- Al2B3N3P2 in Cm, monoclinic, at 10 GPa: r2SCAN direction-averaged hole mass mh (harmonic mean) 0.433 mₑ
- ZnScAlO4 in R3m, rhombohedral: LDA+U calculated direct band gap 2.651 eV
- Nb3WSi2 in C2, monoclinic: optB88-vdW calculated band gap Eg 0.00 eV
- RhCo in P-6m2, hexagonal: PBEsol density of states N(E) averaged over approximately EF ± 0.2 eV 1.069 states/eV per atom, mean Fermi velocity ⟨vF⟩ 3.644 10⁵ m/s, spin polarization around the Fermi energy -24.79 %, largest atomic spin magnetic moment 2.012 μ_B